First-principles data

[ωB97X-D3(BJ)] gaseous Te(SiMe3)F⁺, doublet, cation of: fluoro(trimethylsilyl)tellurium: net Hirshfeld charge on the Te atom = 0.68 e, Hirshfeld charge on the trimethylsilyl ligand = 0.46 e, net Hirshfeld charge on the F atom = -0.13 e, Te Hirshfeld spin population = 0.87, Hirshfeld spin population on the trimethylsilyl ligand = 0.05, F Hirshfeld spin population = 0.08
[r²SCAN] N dangling bond (backed by two Si and one Ga) near the interface of Si₃N₄ on the polar faces of Al₀.₂₅Ga₀.₇₅N, 1.4 Å into the amorphous Si3N4 from interface 1, the metal face, (0001), of Al0.25Ga0.75N against Si3N4, total charge 0, reaction: N• + H2 → N-H + H (remark: one path at one site in one model; only H's modes are counted, with one too many at the saddle; not checked against measurements): ZPE correction to the forward barrier (H) = -0.020 eV, ZPE correction to the forward barrier (D) = -0.014 eV, zero-point correction to the reverse barrier with hydrogen = 0.006 eV, zero-point shift of the backward barrier, ²H = 0.004 eV, ZPE(final state) − ZPE(initial state), H isotope = -0.026 eV, zero-point vibrational energy (ZPVE) correction to the energy of reaction, deuterium case = -0.018 eV
[ωB97M-V//r2SCAN+rVV10] amorphous SiO₂ film surface with an areal OH density of 4.1/nm², reaction O-H* + Hf(NMe2)4 → O-Hf(NMe2)3* + HNMe2 (Hf(NMe2)4 = tetrakis(dimethylamido)hafnium) at a full inhibitor layer of methanesulfonic acid (bound by MeSO3H + OH* → CH3SO3* + H2O; 3.4 per nm²), 1.45 nm² supercell (remark: not checked against measurements; one patch of a glass that a learned potential made; the slab has a lower form): reaction energy between isolated reactants and isolated products = -0.72 eV
[ωB97X-D3(BJ)] the reactant complex of the gas-phase protolysis Ru(EtCp)(dmpd) + HCl → Ru(EtCp)Cl + Hdmpd, singlet; Hdmpd: 2,4-dimethyl-1,3-pentadiene, dmpd: 2,4-dimethylpentadienyl: H-C bond distance (bond that forms during the reaction) = 2.41 angstrom, Mayer bond index of the H-C bond that the reaction creates = 0.03
[r²SCAN] crystalline silicon (Fd-3m) doped to 1.5×10²¹ cm⁻³ with substitutional nitrogen (3.12 atomic percent), neutral impurities periodically arranged on sites of 3m symmetry, undoped crystal's r2SCAN cell dimensions, no spin-orbit interaction (remark: not checked against measurements; another form is close in energy, and other methods may prefer it; other states lie between the host-like edges): theoretical doping-induced band gap change between the host-like band edges = 0.064 eV
[r2SCAN+rVV10] Si(111), with one H on each top Si atom, after adsorbing 3.5 H per nm², 1.15 nm² cell (remark: a rebuilt layer, which a real surface needn't reach; this method missed its lab check on level shifts): surface-modification-induced change in vacuum level relative to the electrostatic potential at the slab center = 0.13 eV
[PBEsol ΔSCF on r2SCAN+rVV10 geometries] bare Al(111), Si atom (in Cl3Si; bonded to 3 Cl, and to Al of the surface) of reacted SiCl4 (split into Cl3Si (on Al) and Cl (on Al)), coverage 0.91 per nm² (remark: its lab check passed, but had no case like this; other products may be lower): binding energy of the Si 2p3/2 photoemission line (zero at the Fermi level, calibrated using one measured line) = 101.65 eV
[ωB97M-V/SMD//B3LYP-D4] third transition state in the aqueous oxidation of the Ge-Si bond of Ge(SiH3)(OH)2-SiH3 (a cluster model of SiGe) by HO2⁻, 1 further explicit water, etchant at 1 mol/L, multistep oxidation; at this point: Ge-O forms and O-O breaks: IAO net charge q(Ge) of the central atom = 0.40 e, IAO charge on the leaving Si = 1.02 e, Wiberg bond index (WBI) for the incipient Ge–O bond = 0.12
[LAK ΔSCF on r2SCAN geometries] a-InGaZnO₄ model prepared by cooling at 3 K/ps, O atom (neighbours Ga at 1.81 Å (which has 4 O), Zn at 1.88 Å (4 O), In at 2.10 Å (5 O); 3.72 Å from the defect) at an O vacancy holding one H (charge -1; as H on metal; the missing O was bonded to 2 In and 1 Zn; nearest metals Zn at 1.4 Å, Ga at 1.5 Å, In at 2.4 Å, Zn at 2.9 Å and Zn at 3.5 Å) (remark: not checked against measurements; a learned potential made the glass; metals trap two of the electrons, and in HSE06 such forms are almost never as stable as charge +1; without the cell's charged background, about 0.2 eV higher per unit of positive charge): O 1s BE shift vs. mean O BE of the defect-free film = -0.58 eV
[DD-RSH-CAM] B-niobia (C2/c), Si-on-O substitution (SiO), 8f position, CN = 2 (Nb), average neighbour distance 1.94 Å (remark: this charge state isn't settled): nearest-neighbour Si–O distance, charge state +6 = 1.74 angstrom, displacement of Si from the lattice site in charge state +6 = 2.16 angstrom, nearest-neighbour Si–O distance, charge state +3 = 1.74 angstrom, displacement of Si from the lattice site in charge state +3 = 1.99 angstrom
[harmonic transition-state theory on rev-vdW-DF2] reaction Al(CH₃)I* → AlI* + CH₃* on Al-terminated γ-TiAl(110) (remark: this method missed its lab check on barriers): log10 k_fwd (s⁻¹) at 200 °C = 8.1, log10 k_fwd (s⁻¹) at 300 °C = 8.8, log10 k_fwd (s⁻¹) at 400 °C = 9.3, base-10 logarithm of the per-site reverse rate constant in s⁻¹ at 300 °C and unit coverages = 11.3
[HSE] Cr on W's site beside a vacancy of Se in free-standing monolayer 2H-WSe2 (remark: a hybrid suits the metal reservoir poorly; not checked against measurements): formation energy when neutral (from bcc Cr, bcc W and solid Se) = 3.73 eV
[PW6B95-D3(BJ)//ωB97X-D3(BJ)] vapor-phase H₂O addition to MoO₂Br₂ producing MoO(OH)₂Br₂ (remark: not checked against measurements): enthalpy of reaction at 298 K = 3.3 kJ mol⁻¹
[CCSD(T)//ωB97X-D3(BJ)] gaseous SiH3(tBu), name: (tert-butyl)silane (remark: not checked against measurements): VIE = 10.08 eV, adiabatic IE = 9.10 eV
[PBE0-D3(BJ)/SMD//B3LYP-D4] the aqueous cleavage of the Ga-As bond of Ga(OH)2(H2O)-AsH2 (a cluster model of GaAs) by H3PO4, 1 further explicit water, etchant at 1 mol/L, a path on which the metal first binds the new group (remark: this method missed its lab check; the change with temperature is unreliable; the metal has fewer neighbors than in many solids, so may react far more easily than its film; the metal may hold too few waters; ωB97M-V's barriers on metals are below measured ones): decadic logarithm of the Eyring–Polanyi rate per bond in s⁻¹ at 80 °C with etchant at 1 mol dm⁻³ = 4.6, decadic logarithm of the Eyring–Polanyi rate per bond in s⁻¹ at 160 °C with etchant at 1 mol dm⁻³ = 6.3
[rev-vdW-DF2//r2SCAN+rVV10] bare W(110), reaction Zr(NMe2)4 → C8H23N4Zr* + H* (by C-H scission; Zr(NMe2)4 = tetrakis(dimethylamido)zirconium) at a full inhibitor layer of (dimethylamino)trimethylsilane (bound by SiMe3(NMe2) → SiC5H14N* + ½ H2; 2.0 per nm²), 1.48 nm² cell (remark: not checked against measurements; a product has no bond to the surface, and might desorb; the inhibitors move aside, over an unknown barrier): reaction energy from the separated reactants to the adsorbed products = 0.34 eV
[r2SCAN ΔSCF on r2SCAN+rVV10 geometries] bare Co(0001), surface Co atom (bonded to 9 Co, and to C and O of the adsorbate; 0.1 Å above the adsorbate-free surface's top heavy atom) beside intact adsorbed MeCHO, coverage 1.19 per nm² (remark: about the mean of a spin-split line): E_B(Co 2p3/2) − E_B(substrate Co 2p3/2) = 0.00 eV, initial-state contribution to the substrate-referenced cobalt 2p3/2 binding-energy shift = -0.15 eV, final-state term of ΔE_B(Co 2p3/2) relative to the substrate peak = 0.15 eV
[harmonic transition-state theory on r2SCAN+rVV10//rev-vdW-DF2] dissociation of adsorbed SiH₂SiH₂ into 2 adsorbed SiH₂ on the Si-terminated NbSi₂(101̄2) surface (remark: the same calculation in rev-vdW-DF2 missed its lab check on barriers): base-10 logarithm of the per-site reverse rate constant in s⁻¹ at 300 °C and unit coverages = 9.1
[r2SCAN+rVV10] Mo(110)-(2×1) with 0.5 ML of O in threefold hollow sites, surface Mo atom (bonded to O and 10 Mo, and to Zn of the adsorbate; 1.2 Å below the adsorbate-free surface's top heavy atom) beside intact adsorbed ZnEt2, 0.89 nm⁻² coverage (remark: at best metastable, as a reacted form is lower): molybdenum–oxygen bond length = 2.06 angstrom, minimum bond distance r_min(Mo–Mo) = 2.61 angstrom, longest Mo–Mo bond = 3.24 angstrom, Mo(surface)-Zn(adsorbate) bond distance = 2.71 angstrom
[r2SCAN-D4/SMD//B3LYP-D4 with no outer waters and a literature proton hydration energy] formation of [Hf(NCS)(OH)₃(H₂O)₂] from [Hf(OH)₄(H₂O)₂], NCS⁻ and H⁺ in aqueous solution with release of H₂O, ligand, in any protonation state: thiocyanate (remark: not checked against measurements, and ωB97M-V/SMD's mean absolute error on binding constants is 8.1 log units): decimal logarithm of the equilibrium constant K at 25 °C = 10.6
[DD-PBE0 on r2SCAN geometries] excess Sr atom in non-crystalline SiO₂, defect charge 0, energetically preferred site of each cell, arithmetic mean over cells (remark: not checked against measurements; a learned potential made the glass): E_sol (ref. free Sr atom) = -1.80 eV
[r2SCAN-D4//ωB97X-D3(BJ)] reaction AsS(g) → As(g) + S(g) (remark: not checked against measurements): bond dissociation energy D_0 = 4.11 eV
[r²SCAN] Ca3Au (Pnma), r2SCAN structure, axes c < a < b: v_F (Fermi-surface average) = 3.76 ×10⁵ m/s
[PBEsol ΔSCF on r2SCAN geometries] alpha-aluminium oxide (R3̄c), Ru in an interstitial position (Ruᵢ), charge -2, atom: O with 4 Al at 1.80 to 2.33 Å, 1 Ru at 2.03 Å and 2 O at 2.20 to 2.28 Å, part of the defect (remark: such values missed their lab check): O 1s core-electron binding energy shift (ΔCEBE) relative to the pristine lattice = -2.27 eV